Simulation summary

When the reaction O-H* + SnI4 → O-SnI3* + HI (first ligand exchange) on hydroxylated rutile SnO2(110) with terminal OH at 4.7 nm⁻² and bridging OH at 4.7 nm⁻² (1.29 nm² simulation cell) is calculated with RPBE//r²SCAN+rVV10 (remark: not checked against measurements; includes a rearrangement after desorption; other bonds change too; sensitive to the slab's thickness), the desorption energy of the volatile product is -0.47 eV.

We ran r²SCAN+rVV10 on the etch step *Ga + *AsH2 + HF(g) → *Ga-F + AsH3(g) (HF turning AsH2 into AsH3; once the site has reacted with 1 HF) on GaAs(110), with one OH on each top Ga and one H on each top As (in-plane supercell area: 1.35 nm2) (remark: not checked against measurements; a surface atom is also pulled from its site; includes a rearrangement after desorption; the surface is metastable, as it has a lower form) and found that its energy to desorb the gaseous product is -0.33 eV.

We ran HSE06-D3(BJ)//r²SCAN+rVV10 with a CCSD(T) cluster correction on the etch step (*O)3Si(CH3) + HF(g) + H2O(g) → (*O)2SiF(CH3) + *OH + H2O(g) (HF breaking the Si-O back bond, with H2O as the proton's relay) on α-cristobalite SiO2(101) surface with 4.9 single silanols/nm² (lateral cell size: 1.63 nm²) (remark: not checked against measurements; a better way to the gas may need less) and found that its E_des of the gaseous product is 0.37 eV.

When the etch step *NbOF + *F → NbOF2(g) (the Nb is an adatom, and takes F from the terrace) on Nb(110) with 3.3 F per nm² on its terrace (1.23 nm² cell) is calculated with r²SCAN+rVV10 (remark: not checked against measurements; its electronic state is in doubt; the open-shell product is less sure; the product is barely a minimum), the energy to desorb the gaseous product is 4.39 eV.

When the reaction H* + H* → H2(g) (recombinative desorption) at neighbouring atoms of two dimers in one row (Ge-H and Ge-H) on otherwise clean Ge(001)-2×1, with one C atom as the first atom's partner in its dimer (2.56 nm² cell) is calculated with HSE06-D3(BJ)//r²SCAN+rVV10 (remark: not checked against measurements; a structure isn't fully relaxed; includes a rearrangement after desorption; its electronic state is in doubt), the desorption energy of the volatile product is -0.43 eV.

We ran r²SCAN+rVV10 on the reaction GeH4(g) + Cl* → H* + GeH3Cl(g) (exchange with a surface group; the two bonds swap partners) at a surface Si atom on Cl-covered Si(001)-2×1, with one P atom just under the site (2.36 nm² cell) (remark: not checked against measurements; includes a rearrangement after desorption) and found that its desorption energy of the volatile product is -0.12 eV.

When the reaction O-H* + Zr(NMe2)4 → O-Zr(NMe2)3* + HNMe2 (first ligand exchange) on hydroxylated monoclinic-phase ZrO2 (001), bridging OH site density 7.5 per nm² (1.07 nm² simulation cell) is calculated with rev-vdW-DF2//r²SCAN+rVV10 (remark: not checked against measurements; includes a rearrangement after desorption; other bonds change too), the desorption energy of the volatile product is 0.09 eV.

When the etch step *OH + *OH → *O + H2O(g) (H2O forming from OH and a neighbouring OH; once the site has reacted with 2 HBr) on tetragonal SrTiO3(001) (clean, TiO2-terminated) (in-plane supercell area: 1.21 nm2) is calculated with ωB97M-V//r²SCAN+rVV10 (remark: not checked against measurements; a better way to the gas may need less), the energy to desorb the gaseous product is 1.36 eV.

When the etch step *RuCl + *Cl → RuCl2(g) (the Ru is an adatom, and takes Cl from the terrace) on Ru(0001) with a terrace Cl density of 4.0 per nm² (in-plane supercell area: 1.01 nm2) is calculated with rev-vdW-DF2//r²SCAN+rVV10 (remark: not checked against measurements; the open-shell product is less sure; the product is barely a minimum), the energy to desorb the gaseous product is 4.62 eV.

When the reaction GeH2* → Ge* + H2(g) (elimination from an adsorbed fragment; the group's H leaves with one of its own H atoms) bridging neighbouring atoms of two dimers in one row (Si and Si) on clean Si(001)-(2×1) apart from the reaction site (2.36 nm² simulation cell) is calculated with RPBE//r²SCAN+rVV10 (remark: not checked against measurements; a state with two lone dangling bonds may have a lower, spin-polarized form; includes a rearrangement after desorption), the desorption energy of the volatile product is -0.66 eV.

We ran ωB97M-V//r²SCAN+rVV10 with a CCSD(T) cluster correction on the reaction H* + H* → H2(g) (recombinative desorption; both atoms leave one Ge atom) with both atoms from the first of two neighbouring top atoms that aren't dimerised (GeH-H and GeH-H) on H-passivated Ge(001)-(2×1) with +1.5% biaxial in-plane strain (2.64 nm² simulation cell) (remark: not checked against measurements; includes a rearrangement after desorption) and found that its desorption energy of the volatile product is -0.04 eV.

We ran ωB97M-V//r²SCAN+rVV10 on the etch step *OH + *OH → *O + H2O(g) (H2O forming from OH and a neighbouring OH; once the site has reacted with 2 HBr) on pristine rutile TiO2(110) (in-plane supercell area: 1.15 nm2) (remark: not checked against measurements; a better way to the gas may need less; sensitive to the slab's thickness) and found that its energy to desorb the gaseous product is 1.78 eV.

We ran rev-vdW-DF2//r²SCAN+rVV10 on the etch step *WCl3 + *Cl → WCl4(g) (the W is an adatom, and takes Cl from the terrace) on W(110) with a terrace Cl density of 0.9 per nm² (in-plane supercell area: 1.13 nm2) (remark: not checked against measurements; a structure isn't fully relaxed; the open-shell product is less sure) and found that its negative of the adsorption energy of the gaseous product in its most stable adsorbed form found is 5.40 eV.

When the reaction H* + H* → H2(g) (recombinative desorption) at neighbouring atoms of two dimers in one row (Si-H and Si-H) on otherwise clean Si(001)-2×1 with one Ge atom replacing the atom at the nearest equivalent top site not bonded to the site (2.36 nm² simulation cell) is calculated with r²SCAN+rVV10 (remark: not checked against measurements; a bare dimer is flat rather than buckled in some state; includes a rearrangement after desorption), the desorption energy of the volatile product is -0.17 eV.

When the reaction O-H* + O-MoO2Cl* → (O)2MoO2* + HCl (later ligand exchange; following O-H* + MoO2Cl2 → O-MoO2Cl* + HCl; the grafted Mo is bonded to two O of the surface) on monoclinic HfO2(-111) with hydroxyl coverages of 2.3 OH/nm² (terminal) and 2.3 OH/nm² (bridging) (1.31 nm² simulation cell) is calculated with rev-vdW-DF2//r²SCAN+rVV10 (remark: not checked against measurements; includes a rearrangement after desorption), the desorption energy of the volatile product is -1.00 eV.

When the etch step *La + *OH + HBr(g) → *La-Br + H2O(g) (HBr turning OH into H2O) on hydroxylated hexagonal La2O3(0001), with 10.0 OH per nm² (1.20 nm² cell) is calculated with rev-vdW-DF2//r²SCAN+rVV10 (remark: not checked against measurements; a better way to the gas may need less; the surface has many forms, and lower ones may exist; the surface is metastable, as it has a lower form), the energy to desorb the gaseous product is 0.31 eV.